compound; space group; case; theory; density of states within about 0.2 eV of the Fermi level [states/eV per atom]
Ru2O5; C2/m; (0 0 1) surface plane, d_slab = 9.7 Å; r²SCAN+SOC; 0.616
ZrCoBC; P4/nmm; (1 0 0) surface plane, d_slab = 5.0 Å; DFT (r2SCAN); 0.629
Ti2NbGe6; C222; (0 0 1) surface plane, d_slab = 6.7 Å; r²SCAN+D3(BJ); 0.916
NiAuSn4; P4/mmm; (1 0 1) surface plane, d_slab = 3.7 Å; hybrid DFT (HSE06); 0.433